crystal; symmetry; system; method; remark; result; measured
Hg1 Pb1 Se3 Sn1; No. 11; -; PBEsol; -; ΔE_f -0.3 eV atom⁻¹; -
CaEu2Al6Ge6; P-31m; -4.5% biaxial strain in the (0001) plane; PBEsol; -; relative change in the (0001) interplanar spacing 3.225 %; -
MnP-type MoAs; -; (001) biaxial strain, ε = -2%; r2SCAN; -; "longest Mo–X distance (X = first-shell neighbor) 2.689 Å; relative change in the (001) interplanar spacing 1.733 %"; -
Fe4Pt6CoNi; P4/mmm; at 6 GPa; PBEsol; -; V/N 13 Å^3/atom; -
Cd1 Mg1 Se6 Zn4; No. 156; under uniaxial strain of -2.25% in the [1-100] direction; HSE06; -; calculated bandgap energy 1.9 eV; -
γ-Au9In4; -; (001) biaxial strain, ε = -1.5%; r2SCAN; -; "D_calc 15.22 g/cm³; nearest-neighbor distance averaged over all atoms 2.806 Å; min. In–1NN distance 2.790 Å; longest In–X distance (X = first-shell neighbor) 3.203 Å; relative change in the (001) interplanar spacing 2.128 %"; unstrained Au9In4 (Al4Cu9 type, P-43m): density 15.6 g/cm³
Cs1 K2 Mn1 Se4; No. 121; 120-degree spiral spin configuration; PBEsol; -; calculated bandgap energy 0.7 eV; -
2H-WSe2; No. 194; shear strain of +2.25% between the [11-20] and [1-100] directions; r2SCAN+rVV10; -; "nearest-neighbor distance averaged over all atoms 2.526 Å; min. Se–1NN distance 2.526 Å; longest Se–X distance (X = first-shell neighbor) 2.543 Å"; -
Cu3 O4 Zn1; No. 223; -; SevenNet-l3i5 (machine-learned potential); -; K_0 175 GPa; -
Al4 S1 Se1 Si2; No. 1; -; LDA; doubtful: the gap is so narrow that the bands may be crossed or inverted; calculated bandgap energy 0.1 eV; -
ZrCo5; F-43m; -; WC; -; "electronic DOS in a window of about ±0.2 eV centered on the Fermi energy 1.265 states/eV per atom; spin polarization near the Fermi level -71.38 %; maximum site-projected spin moment 1.612 μB"; -
Fe8 Mn1 Ni1 Pd2; No. 25; -; PBEsol; doubtful; longest Pd–X distance (X = first-shell neighbor) 2.616 Å; -
Cu1 I1 O6 Sr1; No. 163; (0001) biaxial strain, ε = -3%; r2SCAN; -; mean in-plane normal stress in the tension-positive convention -7.527 GPa; -
Pt1 Te4 W1; No. 10; -; PBEsol; -; calculated bandgap energy 0.0 eV; -
As3 Fe2 Ti2 Zr2; No. 46; -; PBEsol+DMFT; -; "largest local d moment surviving at long times in the paramagnet 0.478 μB; max. d-shell μ_inst 1.865 μB; quasiparticle mass enhancement 1.383"; -
Ni1 Si2 V5; No. 115; -; PBEsol; without LO-TO splitting; highest Γ-point phonon frequency 398 cm⁻¹; -
Co1 Cu3 Ti4; No. 107; (001) biaxial strain, ε = +1.6%; r2SCAN; -; relative change in the (001) interplanar spacing -2.026 %; -
perovskite SrSnO3; No. 62; -; PBEsol; -; electron effective mass 0.40 m₀; -
Al1 Sr3; No. 123; -; PBEsol; -; "electronic DOS in a window of about ±0.2 eV centered on the Fermi energy 1.010 states/eV per atom; Fermi-surface average of v_F 2.964 10⁵ m/s; Voigt–Reuss–Hill shear modulus 11.49 GPa; E_Hill 28.54 GPa; C11 34.42 GPa; C12 8.88 GPa"; -
C14H14NiO16; No. 2; -; vdW-DF; -; electron effective mass 3.05 m₀; -
F4 Mn1 Tl2; No. 139; -; SevenNet-0 (machine-learned potential); doubtful: the cell is unstable against strain in DFT; "C11 63.89 GPa; C12 23.90 GPa; C13 26.82 GPa; C33 54.89 GPa; C44 -4.26 GPa"; -
Se1 Sn2 Te1; -; two-dimensional crystal, +2.4% in-plane biaxial strain; r2SCAN-L; -; VBM depth below vacuum 4.5 eV; -
K2AuAgTe2; C2/m; -; PET-OMat-S (machine-learned potential); -; "Voigt–Reuss–Hill shear modulus 5.47 GPa; E_Hill 14.24 GPa; Poisson's ratio (Hill) 0.303; longitudinal wave speed c_L in a polycrystal 2.084 km s⁻¹; transverse sound velocity v_t of the polycrystalline aggregate 1.109 km s⁻¹; elastic Debye temperature θ_D 108.1 K"; -
Ag2 O3 Se1 Si1 Sr1; No. 1; -; MACE-MPA-0+D3(BJ) (machine-learned potential); -; V/N 17 Å^3/atom; -
HfTi2N2; Immm; -; PET-OMAD-S (machine-learned potential); -; "Voigt–Reuss–Hill shear modulus 125.5 GPa; E_Hill 309.3 GPa; Poisson's ratio (Hill) 0.232; longitudinal wave speed c_L in a polycrystal 6.568 km s⁻¹; transverse sound velocity v_t of the polycrystalline aggregate 3.879 km s⁻¹; elastic Debye temperature θ_D 558.4 K"; -
Rh1 Sn1 Te1; No. 14; -; rMS-RPBEl; doubtful: the gap is so narrow that the bands may be inverted; harmonic mean of the directional hole effective masses 0.248 m₀; -
Cd1 Rb2 Sb2 Sr1; No. 115; -; PBEsol; -; calculated bandgap energy 0.6 eV; -
Mg1 Se2 Sn1; No. 129; -; LDA; doubtful: it includes the strain energy of another functional's geometry; ΔE_f -0.9 eV atom⁻¹; -
Br5 Cs2 Hf1 I1; No. 107; +2% biaxial strain in (110), no Poisson relaxation; LAK; doubtful; electron effective mass 1.66 m₀; -
Al1 Co1 Ru1; No. 156; -; PET-OMat-S (machine-learned potential); -; V/N 13 Å^3/atom; -
C20H12I2N4O4; No. 9; -; rVV10; -; lowest ω_opt(Γ) (< 0 if imaginary) 20.48 cm⁻¹; -
Li2 O2 Sr1; No. 164; -; PBEsol; -; "Voigt–Reuss–Hill shear modulus 54.17 GPa; E_Hill 133.8 GPa; C11 138.5 GPa; C12 42.96 GPa; C13 54.73 GPa"; -